DFT results

According to r2SCAN-D4/SMD//B3LYP-D4, the aqueous reaction of water with the SiO2 model cluster Si(OH)3-OSi(OH)3 that breaks the Si–O bond (4 additional explicit water molecules, pure water, associative pathway, not the lowest one found) (remark: this method missed its lab check) has a Δ‡G at 25 °C (greatest increase from the reactants or any preceding local minimum) of 72.4 kJ mol⁻¹. According to HSE06 ΔSCF, an O atom (bonded to 2 Si at 1.63 to 1.64 Å with an angle of 134°; 5.4 Å from the defect's centre; 3.6 Å into the amorphous SiO2 from the interface) at an O vacancy (charge 0; 0.5 Å into the monoclinic HfO2 from the interface) in a stack of monoclinic HfO2(001) on amorphous SiO2 (remark: atoms' shifts narrowly missed their lab check; one small model of the interface) has an E_B(O 1s, with defect) − E_B(O 1s, same atom without defect) of -0.26 eV. At the PBEsol level, the band of the Mo-N stretch of NH2 bonded to Mo (mixed with the wag of NH2 bonded to Mo; one mode per cell) at the reacting site after the step O-MoCl4* + NH3 → O-MoCl3(NH2)* + HCl (earlier: MoCl5 binds at O-H and loses Cl as HCl) on α-cristobalite SiO2(101) with a single-silanol density of 4.9 nm⁻² (simulation cell of 1.6 nm²) (remark: not checked against measurements; the product may have lower forms) shows a surface-normal component of the infrared intensity per cell of 42 km/mol. According to r2SCAN-D4//ωB97X-D3(BJ), the gas-phase dissociative electron attachment e⁻ + Ge(OEt)2 → Ge(OEt)⁻ + OEt (remark: not checked against measurements; a structure keeps a stray imaginary mode) has a thermochemical threshold E_th(0 K) of 2.94 eV. At the HSE06 on r2SCAN geometries level, an O atom (bonded to 1 In and 2 Ga; 2.82 Å from the defect) at interstitial H (charge +1; as a hydroxyl; nearest metals Zn at 2.4 Å, In at 2.6 Å, In at 2.6 Å, Ga at 2.9 Å and Ga at 3.0 Å) in amorphous oxide with a metal composition of In:Ga:Zn = 1:2:1 (remark: such values missed their lab check; a learned potential made the glass) shows a ¹⁷O quadrupole coupling C_Q (eQV_zz/h) of 5.72 MHz. According to r2SCAN+rVV10//rev-vdW-DF2, the surface reaction Si3H8* + Cl* → SiH3SiH2SiH2* + HCl* on the Si-terminated NbSi2(10-12) surface (remark: the same calculation in rev-vdW-DF2 missed its lab check; a lower path, on which other bonds change too, may exist) has an E_act vs. separately adsorbed reactants of 2.16 eV. At the DD-PBE0 on HSE06 geometries level, a vacancy of O next to a vacancy of O in hexagonal La2O3 (P-3m1) (charge +1, spin 1/2, on the O site with 6 La at a mean 2.73 Å and the O site with 4 La at a mean 2.39 Å, about Cs symmetry, nucleus: O with 6 La at 2.55 to 2.80 Å, 6.18 Å from the atom with the most spin, mean of 2 alike) shows an isotropic hyperfine parameter a for ¹⁷O of -4.76 MHz, an anisotropic part b of the ¹⁷O hyperfine interaction (A∥ = a_iso + 2b) of -0.71 MHz, a ¹⁷O nuclear quadrupole coupling e²Qq/h of 0.43 MHz and a Voronoi atomic spin population ρ of 0.006 electrons. At the HISS level, a Rh substitutional on Zn in zinc(II) oxide (net magnetization 2 μB (q = +1), 3 μB (q = 0)) (remark: a lower electronic state was found; such values missed their lab check) shows a Franck–Condon shift d_FC in charge state +1, from the geometry of charge state 0 of 1.45 eV and a Franck–Condon shift d_FC in charge state 0, from the geometry of charge state +1 of 2.37 eV. According to ωB97M-V//r2SCAN+rVV10, tetrakis(tert-butoxo)hafnium adsorbed on a full inhibitor layer of acetic acid (bound by AcOH + NH2* → C2H3O2* + NH3; 4.3 per nm²), less one molecule per cell, on a-Si3N4 surface bearing 4.3 NH2 groups and 4.3 NH groups per nm² (supercell area of 1.16 nm²) (remark: not checked against measurements; crowded by its periodic images; one patch of a glass that a learned potential made; the slab has a lower form) has a molecular adsorption energy (negative if bound) of -1.50 eV. According to PBE0-D3(BJ)//ωB97X-D3(BJ), the gas-phase dissociative electron attachment e⁻ + SiMe2(iBu) → SiMe2⁻ + iBu (remark: not checked against measurements) has a thermochemical threshold E_th(0 K) of 2.14 eV. At the rev-vdW-DF2 level, the loss of one O atom from adsorbed CH3C(O)O to the Rh(111) surface, leaving CH3CO* and O* (remark: this method missed its lab check) shows a transition-state energy relative to the adsorbed reactant of 1.09 eV. According to LDA, zinc blende Al0.83Sc0.17N with La on 4.17% of the cation sites (stress-free, one quasi-random Al38Sc8La2N48 cell) (remark: not checked against measurements) has an a of 4.466 Å. At the r2SCAN+rVV10 level, the reaction SiH4(g) → SiH3* + H* (dissociative adsorption) at the two atoms of one dimer (bare Si and bare Si) on clean Si(001)-2×1, with one Sb atom in the nearest like top site that isn't bonded to the site (2.36 nm² cell) shows a transition-state interatomic distance of the Si–Si bond made in the reaction of 2.82 Å, a transition-state interatomic distance of the H–Si bond made in the reaction of 1.61 Å, a R(Si-H) in the transition-state geometry, bond broken of 1.71 Å and a lower bound on the imaginary frequency of the transition state of 177 cm^-1. According to r2SCAN+rVV10//rev-vdW-DF2, the reaction TaCp(CO)2* → Ta(CO)2* + (Cp)* on Si-terminated TaSi2(10-12) (remark: this method puts whole depositions too far uphill; the surface itself rearranges) has a ΔE of reaction with adsorbates at infinite separation of 1.12 eV. According to RPBE, the coincidence interface of Al3Sc(111) with N-terminated wurtzite AlN(000-1) (surface cell ratio 4:13, misorientation 13.9°, ε1 = 3.2% and ε2 = 3.2% in AlN) (remark: the same calculation in r2SCAN missed its lab check; an idealized interface; a lower structure may exist; depends a little on the partner's thickness) has an adhesion work of 2.63 J m-2. According to PBEsol on r2SCAN+rVV10 geometries, a shorted capacitor of wurtzite Al0.75Sc0.25N (0001) between Ti-ended TiB2(0001) electrodes (8 cation planes thick, ordered alloy with zigzag chains of the rarer cation, AlB2-type TiB2 strained to fit the film, abrupt single-domain model) (remark: the same calculation in r2SCAN+rVV10 missed its lab check; the electrode is strained by up to 6.8%; includes any change in the interface's bonding) has a change in electron Schottky barrier height on polarization reversal (P away from minus toward the electrode) of -0.38 eV. At the r2SCAN level, a Ga atom (bonded to 5 O; to 4 O without the defect; 2.56 Å from the defect) at interstitial H (charge -1; as a hydroxyl; nearest metals Ga at 2.6 Å, Ga at 2.6 Å, Ga at 2.8 Å, Ga at 2.8 Å and Ga at 2.9 Å) in Ga2O3 in the amorphous phase (remark: such values missed their lab check; a learned potential made the glass; metals trap two of the electrons, and in HSE06 such forms are almost never as stable as charge +1) shows a ⁷¹Ga quadrupolar coupling constant C_Q of 15.4 MHz and a quadrupolar asymmetry of 0.29. At the HSE06 level, C on S's site in free-standing monolayer 1T-HfS2 (remark: the same atoms are lower as another defect; a lower bound, as the guest's own compounds aren't counted; not checked against measurements) shows a neutral formation energy, Hf-rich, with C from graphite of 2.67 eV and a neutral formation energy, S-rich, with C from graphite of 5.33 eV. At the r2SCAN+rVV10 level, calcium and silicon co-doped AlN, hexagonal BN-like polymorph with planarity enforced, 8.33% and 8.33% of cation sites respectively (ε_xx = ε_yy = -2% referred to the wurtzite phase's (0001) plane, one SQS realization, Al40Ca4Si4N48) shows a mean q_B(Al) of 2.52 e, a mean q_B(Ca) of 1.33 e, a mean q_B(Si) of 3.17 e and a mean q_B(N) of -2.47 e. At the r2SCAN+rVV10 level, a free-standing (110) film of 6 cation layers cut from tetragonal (P42/nmc) Hf0.5Zr0.5O2 (indexed on a 3.6 × 3.6 × 5.2 Å cell, Hf and Zr in alternate planes, with 1 NH3 taken up on each face per 26 Å² cell) (remark: not checked against measurements; it may have no barrier to the lower form; sensitive to the arrangement of H; only metastable; the k-mesh can miss a band edge) shows an electron affinity from the bulk CBM, averaged over both surfaces of 1.90 eV. According to r2SCAN+rVV10, the reaction Ge2H6(g) + H* → GeH3* + GeH4(g) (exchange with a surface group; the molecule's Ge atom gives one of its own H atoms to the leaving group, and takes the surface's) at a surface Si atom on hydrogen-covered silicon (110) surface (surface supercell of 1.25 nm²) (remark: not checked against measurements; a lower path may exist) has an activation energy from the adsorbed state of 1.50 eV, an apparent activation energy (TS relative to the separated reactants) of 1.27 eV, a reverse activation energy from the adsorbed products of 1.49 eV and an energetic span δE, max(E_j − E_i) with state j after state i, desorption included of 1.50 eV. At the rev-vdW-DF2 level, the reaction SiHCl3* → SiHCl2* + Cl* on Mo(111) (remark: not checked against measurements) shows a ΔE of reaction with adsorbates at infinite separation of -2.89 eV. According to r2SCAN-D4//ωB97X-D3(BJ), gaseous GaCl2(OiPr) (name: dichloro(isopropoxo)gallium) (remark: not checked against measurements) has an IE_v of 9.99 eV, an EA_vert of 0.22 eV, an EA_ad of 1.61 eV and an E(neutral) − E(anion) at the anion's equilibrium geometry of 3.01 eV. At the HISS level, Te on O's site in monoclinic HfO2 (P21/c) (on the O site with 3 Hf neighbours at a mean 2.08 Å, net spin 0 μB at charge 0 and 1 μB at charge -1) (remark: from an extrapolated curve; such values missed their lab check) shows a Franck–Condon shift d_FC in charge state -1, from the geometry of charge state 0 of 0.80 eV and a dimensionless Huang–Rhys coupling constant S for the defect relaxing in charge state -1 from its charge 0 geometry of 23.